{"formula": "wurtzite Ga0.67Sc0.33N(0001) sandwiched between short-circuited Ti-terminated TiB2(0001) electrodes", "case": "8 cation planes thick, ordered alloy with zigzag chains of the rarer cation, AlB2-type TiB2 strained to fit the film, single domain, planes counted from the interface that the polarization points away from", "xc": "r2SCAN+rVV10", "remark": "not checked against measurements; the electrode is strained by up to 5.3%; an interface reacted", "mean cation Bader charge in cation plane 7 [e]": 1.25, "mean cation Bader charge in cation plane 8 [e]": 0.67}
{"formula": "amorphous ternary oxide containing gallium and zinc in a mole ratio of 1 to 2", "case": "Zn atom (bonded to 4 O; to 5 O without the defect; 3.69 Å from the defect) at an O vacancy with one H 2.1 Å away (charge +1; as H on metal; the missing O was bonded to 3 Ga; the metals nearest to the vacant site are Ga at 1.9 Å, Ga at 2.2 Å, Ga at 2.4 Å, Zn at 2.6 Å and Zn at 2.7 Å)", "xc": "r2SCAN", "remark": "such values missed their lab check; a learned potential made the glass", "quadrupole coupling C_Q of ⁶⁷Zn [MHz]": 16.5, "field-gradient asymmetry η": 0.42}
{"formula": "W(110) with no preadsorbed species", "case": "band of the rock of CH3 bonded to C (mixed with the twist of CH2 bonded to C and S; the higher in wavenumber of 2 such; one mode per cell) at the reacting site after the step EtSH → SEt* + H* (EtSH dissociates at a bond to H), 1.1 nm² cell", "xc": "r2SCAN+rVV10", "remark": "such values missed their lab check in r2SCAN+rVV10; the product may have lower forms", "harmonic wavenumber [cm-1]": 1247, "harmonic wavenumber with D in place of H [cm-1]": 975}
{"formula": "amorphous ternary oxide containing indium and gallium in a mole ratio of 1 to 1", "case": "O atom (neighbours Ga at 1.90 Å (which has 4 O), In at 2.05 Å (5 O), In at 2.16 Å (5 O); 2.36 Å from the defect) at interstitial H (charge -1; as H on metal; nearest metals Ga at 1.7 Å, In at 1.9 Å, Ga at 2.9 Å, Ga at 3.0 Å and In at 3.5 Å)", "xc": "LAK ΔSCF on r2SCAN geometries", "remark": "not checked against measurements; a learned potential made the glass; usually not the lowest form at this charge; without the cell's charged background, about 0.2 eV higher per unit of positive charge", "core-level O 1s binding-energy shift (relative to its element's mean in the defect-free film) [eV]": -0.62}
{"formula": "H-covered Ge(001)-2×1", "case": "reaction Si(SiH3)4(g) + H* → Si(SiH3)3* + SiH4(g) (exchange with a surface group; the two bonds swap partners) at a surface Ge atom, 2.56 nm² cell", "xc": "r2SCAN+rVV10", "zero-point correction to the adsorption energy before reaction [eV]": 0.01, "zero-point correction to the reaction energy (from the separated reactants to the separated products) [eV]": -0.03}
{"formula": "hafnium zirconate", "sg": "Pc", "case": "Al_Zr–Y_Hf complex, polar orthorhombic phase, Hf and Zr in alternate (001) planes, charge -1, spin 1/2, about C1 symmetry, nucleus: O with 2 Zr at 2.02 to 2.26 Å and 1 Hf at 2.14 Å, 2.59 Å from the atom with the most spin", "xc": "HSE06", "remark": "this charge is never the stable one", "net p spin on the atom (in its PAW sphere) [electrons]": 0.064}
{"formula": "α-aluminium oxide", "sg": "R-3c", "case": "C_O–Ca_Al complex, charge 0, spin 1/2, about C1 symmetry, nucleus: Al with 5 O at 1.77 to 2.20 Å and 1 C at 1.94 Å, 1.94 Å from the atom with the most spin", "xc": "r2SCAN on HSE06 geometries", "remark": "this charge is never the stable one; the isotropic part lacks core polarization", "isotropic ²⁷Al hyperfine coupling a [MHz]": 94.2, "axial ²⁷Al hyperfine coupling b (A∥ = a + 2b) [MHz]": 9.71}
{"formula": "interstitial H atom close to the interface of amorphous Al2O3 with single-layer WSe2", "case": "0.4 Å into the monolayer WSe2 from interface 2, bonded to 1 O at charge +1, bonded to 1 Al at charge -1", "xc": "HSE06+D3(BJ)", "remark": "one site in one model; a metastable level; its depth differs with its charge; this method missed its lab check", "transition level above valence band of monolayer WSe2 (0/-1) [eV]": 0.44, "transition level below conduction band of monolayer WSe2 (0/-1) [eV]": 1.31, "transition level above valence band of amorphous Al2O3 (0/-1) [eV]": 2.64, "transition level below conduction band of amorphous Al2O3 (0/-1) [eV]": 2.80}